Computed values

Crystal, Case, Theory, Remark, Result
(101) face of alpha-cristobalite SiO₂ carrying 4.9 hydroxyls per square nanometre as single silanols, "O atom (in C12H15HfO; bonded to H and Hf; accepting 2 H bonds from O) of the adsorbed product of the step O-Hf(MeCp)2(OMe)* + H2O + H2O → O-Hf(MeCp)2(OH)* + MeOH + H2O (earlier: Hf(MeCp)2Me(OMe) binds at O-H and loses Me as CH4), coverage 0.61 per nm²", r2SCAN ΔSCF on r2SCAN+rVV10 geometries, "its lab check passed, but had no case like this; the product may have lower forms", "O 1s BE (vs. E_vac of the adsorbate-free surface, one-point calibration to experiment) 537.47 eV; ΔE_B(O 1s) relative to the substrate line -0.50 eV; O 1s core-level shift excluding final-state screening, relative to the same line of the substrate -0.09 eV; final-state contribution to the O 1s core-level shift relative to the substrate peak -0.41 eV"
clean (001)-oriented monoclinic HfO₂ surface, "surface O atom (bonded to 2 Hf, and to Al of the adsorbate; 0.1 Å above the adsorbate-free surface's top heavy atom; O-Hf 2.02 to 2.22 Å, O-adsorbate Al 1.81 Å) beside reacted AlMe3 (split into C2H6Al (on Hf and O) and CH3 (on Hf)), coverage 0.95 per nm²", PBEsol ΔSCF on r2SCAN+rVV10 geometries, "its lab check passed, but had no case like this; the surface is metastable, as it has a lower form; other products may be lower", "O 1s BE (vs. E_vac of the adsorbate-free surface, one-point calibration to experiment) 536.13 eV; ΔE_B(O 1s) relative to the substrate line -0.05 eV"
bare α-Al2O3(0001), "surface O atom (bonded to 3 Al, and to W of the adsorbate; level with the adsorbate-free surface's top heavy atom; one of 2 alike) beside reacted WF6 (split into F4W (on Al and O) and 2 × F (on Al)), coverage 0.73 per nm²", HSE06 ΔSCF on r2SCAN+rVV10 geometries, "its lab check passed, but had no case like this; other products may be lower", "O 1s BE (vs. E_vac of the adsorbate-free surface, one-point calibration to experiment) 536.53 eV; ΔE_B(O 1s) relative to the substrate line 1.29 eV"
bare Co(0001), "O atom (bonded to C, and to 2 Co of the surface) of intact adsorbed acetic acid, coverage 1.19 per nm²", r2SCAN ΔSCF on r2SCAN+rVV10 geometries, -, "O 1s BE (vs. E_F, one-point calibration to experiment) 532.66 eV"
uncovered (111) face of In₂O₃ in its bixbyite form, "O atom (in ClMoO2; bonded to Mo, and to In of the surface; one of 2 alike) of the adsorbed product of the step MoO2Cl2 → MoO2Cl* + Cl*, coverage 0.56 per nm²", r2SCAN ΔSCF on r2SCAN+rVV10 geometries, "its lab check passed, but had no case like this; the product may have lower forms", "O 1s BE (vs. E_vac of the adsorbate-free surface, one-point calibration to experiment) 536.49 eV; ΔE_B(O 1s) relative to the substrate line 1.55 eV; O 1s core-level shift excluding final-state screening, relative to the same line of the substrate 1.30 eV; final-state contribution to the O 1s core-level shift relative to the substrate peak 0.25 eV"
clean (111) surface of copper, "O atom (bonded to H and C) of intact adsorbed HCOOH, coverage 1.14 per nm²", PBEsol ΔSCF on r2SCAN+rVV10 geometries, -, "O 1s BE (vs. E_F, one-point calibration to experiment) 533.51 eV"
m-phase HfO₂(010) film between TiN(001) contacts, O atom (bonded to 2 Hf at 1.96 to 2.00 Å and 1 Ti at 2.05 Å; 2.9 Å from the defect's centre; 2.0 Å into the monoclinic HfO2(010) from the electrode's outer plane) at O on N's site (in the electrode's outer plane) in a stack, PBEsol ΔSCF on r2SCAN geometries, "atoms' shifts narrowly missed their lab check; one small model of the interface; the stack has a lower, rebuilt form; the oxide's binding energies are probably too high", "O 1s BE (vs. E_F, calibrated to one measured line) 531.11 eV"
amorphous InGaZnO4 with 6.9 OH per nm², "surface O atom (bonded to H and Zn, and to Al of the adsorbate; 1.5 Å below the adsorbate-free surface's top heavy atom) beside reacted AlEt3 (split into C4H10Al (on O) and C2H5 (on Ga)), coverage 0.86 per nm²", HSE06 ΔSCF on r2SCAN+rVV10 geometries, "its lab check passed, but had no case like this; one small patch, and a learned potential made the glass; the surface is metastable, as it has a lower form; other products may be lower", "O 1s BE (vs. E_vac of the adsorbate-free surface, one-point calibration to experiment) 536.73 eV; ΔE_B(O 1s) relative to the substrate line 2.19 eV"
bare monoclinic ZrO2(-111), "surface O atom (bonded to H and 2 Zr; 0.1 Å above the adsorbate-free surface's top heavy atom) beside reacted HCl (split into Cl (on Zr) and H (on O)), coverage 0.75 per nm²", r2SCAN ΔSCF on r2SCAN+rVV10 geometries, "its lab check passed, but had no case like this; other products may be lower", "O 1s BE (vs. E_vac of the adsorbate-free surface, one-point calibration to experiment) 536.73 eV; ΔE_B(O 1s) relative to the substrate line 1.58 eV; O 1s core-level shift excluding final-state screening, relative to the same line of the substrate 0.41 eV; final-state contribution to the O 1s core-level shift relative to the substrate peak 1.17 eV"
clean (111) surface of rhodium, "O atom (in O3Ru; bonded to Ru) of reacted RuO4 (split into O3Ru (on Rh) and O (on Rh)), coverage 1.01 per nm²", RPBE ΔSCF on r2SCAN+rVV10 geometries, "its lab check passed, but had no case like this; other products may be lower", "O 1s BE (vs. E_F, one-point calibration to experiment) 529.36 eV"
Ru(0001)-(2×2) with 0.25 ML of O in hcp sites, "O atom (bonded to Mo) of intact adsorbed MoO2Cl2, coverage 0.99 per nm²", PBEsol ΔSCF on r2SCAN+rVV10 geometries, "its lab check passed, but had no case like this; at best metastable, as a reacted form is lower", "O 1s BE (vs. E_F, one-point calibration to experiment) 529.98 eV"
amorphous HfO₂ capacitor with TaN(001) electrodes and 4.8 excess O atoms per nm², O atom (bonded to 2 Hf at 2.01 to 2.10 Å and 1 Ta at 2.38 Å; 1.8 Å from the defect's centre; 2.2 Å into the amorphous HfO2 from the electrode's outer plane) at an O vacancy (3.8 Å into the amorphous HfO2 from the electrode's outer plane) in a stack, LAK ΔSCF on r2SCAN geometries, "atoms' shifts narrowly missed their lab check; one small model of the interface; the stack has a lower, rebuilt form; the oxide's binding energies are probably too high", "O 1s BE (vs. E_F, calibrated to one measured line) 531.12 eV"
bare MgO (100) substrate, -, PBEsol ΔSCF on r2SCAN+rVV10 geometries, -, vacuum-referenced O 1s XPS binding energy of the interior component at a depth of roughly 2 Å (calibrated to a single measured peak) 534.04 eV
"ZnO(0001) (wurtzite, hydroxylated, 5.6 bridging OH/nm²)", "surface O atom (bonded to H and 2 Zn; donating an H bond to O; 0.2 Å above the adsorbate-free surface's top heavy atom; one of 2 alike) beside the adsorbed product of the step O-ZnEt* + H2O → O-Zn(OH)* + C2H6 (earlier: ZnEt2 binds at O-H and loses Et as C2H6), coverage 0.92 per nm²", r2SCAN ΔSCF on r2SCAN+rVV10 geometries, "its lab check passed, but had no case like this; the slab has an unscreened polarization field; the slab's own field lowers the top's lines by roughly 0.2 eV against the substrate's; the product may have lower forms", "O 1s BE (vs. E_vac of the adsorbate-free surface, one-point calibration to experiment) 533.98 eV; ΔE_B(O 1s) relative to the substrate line 0.71 eV; O 1s core-level shift excluding final-state screening, relative to the same line of the substrate -0.24 eV"
"chlorinated rutile TiO2(110), with 2.6 terminal Cl and 2.6 bridging Cl per nm²", surface O atom (bonded to 3 Ti; 2.4 Å below the surface's top heavy atom; one of 12 alike), HSE06 ΔSCF on r2SCAN+rVV10 geometries, "its lab check passed, but had no case like this", O 1s photoelectron peak position on a vacuum-referenced binding-energy scale calibrated with one experimental line 536.67 eV; ΔE_B(O 1s) relative to the substrate line 0.00 eV
gaseous tetrahydrofuran (THF), "O atom (bonded to 2 C), isolated molecule", PBEsol ΔSCF on r2SCAN+rVV10 geometries, -, O 1s photoelectron peak position on a vacuum-referenced binding-energy scale calibrated with one experimental line 538.11 eV; O 1s core-level shift with respect to O bound to 2 H atoms in gaseous H₂O -1.79 eV
amorphous Si₃N₄ bearing 4.3 NH₂ groups and 4.3 NH groups per square nanometer, "O atom (in C6O6W; bonded to C; 5.4 Å above the adsorbate-free surface's top heavy atom) of reacted W(CO)6 (inserted into a surface Si-N bond), coverage 0.86 per nm²", r2SCAN ΔSCF on r2SCAN+rVV10 geometries, "its lab check passed, but had no case like this; one small patch, and a learned potential made the glass; the surface is metastable, as it has a lower form; other products may be lower", "O 1s BE (vs. E_vac of the adsorbate-free surface, one-point calibration to experiment) 536.29 eV"
clean (111) surface of iridium, "O atom (bonded to C, and to Ir of the surface; one of 2 alike) of intact adsorbed W(CO)6, coverage 0.98 per nm²", RPBE ΔSCF on r2SCAN+rVV10 geometries, "its lab check passed, but had no case like this; at best metastable, as a reacted form is lower", "O 1s BE (vs. E_F, one-point calibration to experiment) 531.24 eV"
Si(100)-(2×1) slab with one OH at the same end of every dimer in a row and one H at the opposite end, "surface O atom (bonded to Si, and to Al of the adsorbate; level with the adsorbate-free surface's top heavy atom; one of 2 alike) beside the adsorbed product of the step O-H* + O-AlCl2* → (O)2AlCl* + HCl (earlier: AlCl3 monomer binds at O-H and loses Cl as HCl), coverage 0.85 per nm²", HSE06 ΔSCF on r2SCAN+rVV10 geometries, "its lab check passed, but had no case like this; the product may have lower forms", "O 1s BE (vs. E_vac of the adsorbate-free surface, one-point calibration to experiment) 535.66 eV"
TiN(111) slab capped by a complete layer of NH in place of the next N plane, "O atom (in ClMoO2; bonded to Mo; accepting 2 H bonds from N; one of 2 alike) of the adsorbed product of the step N-H* + MoO2Cl2 → N-MoO2Cl* + HCl, coverage 1.08 per nm²", RPBE ΔSCF on r2SCAN+rVV10 geometries, "its lab check passed, but had no case like this; an idealized termination; the product may have lower forms", "O 1s BE (vs. E_F, one-point calibration to experiment) 530.18 eV"
SiO₂ on strained Si₀.₇₅Ge₀.₂₅(001) lattice-matched in plane to Si, mean line of the regular O atoms inside the amorphous SiO2 in a stack, HSE06 ΔSCF, one small model of the interface; the alloy is an ordered stand-in, "E_B(O 1s) vs. Si₀.₇₅Ge₀.₂₅ VBM, calibrated on one measured line 532.59 eV"
"Mo(110), with half a layer of O in threefold hollows (2×1)", "surface O atom (bonded to H and 2 Mo; donating an H bond to O; 0.5 Å above the adsorbate-free surface's top heavy atom) beside reacted HCOOH (split into CHO2 (on Mo) and H (on O)), coverage 0.89 per nm²", r2SCAN ΔSCF on r2SCAN+rVV10 geometries, other products may be lower, "O 1s BE (vs. E_F, one-point calibration to experiment) 531.16 eV"
clean (010) surface of β-Ga₂O₃, "O atom (in C5HF6O2; bonded to C, and to Ga of the surface) of reacted hexafluoroacetylacetone (enol) (split into C5HF6O2 (on Ga and O) and H (on O)), coverage 0.73 per nm²", PBEsol ΔSCF on r2SCAN+rVV10 geometries, "its lab check passed, but had no case like this; the surface is metastable, as it has a lower form; other products may be lower", "O 1s BE (vs. E_vac of the adsorbate-free surface, one-point calibration to experiment) 537.48 eV; ΔE_B(O 1s) relative to the substrate line 1.06 eV"
"Ge(100)-(2×1), with one OH and one H on each dimer, and every OH on the same side of the row", "surface O atom (bonded to H and Ge, and to Hf of the adsorbate; 0.1 Å above the adsorbate-free surface's top heavy atom) beside the adsorbed product of the step O-H* + HfCl4 → O-HfCl3* + HCl, coverage 0.78 per nm²", HSE06 ΔSCF on r2SCAN+rVV10 geometries, "its lab check passed, but had no case like this; the product may have lower forms", "O 1s BE (vs. E_vac of the adsorbate-free surface, one-point calibration to experiment) 537.04 eV"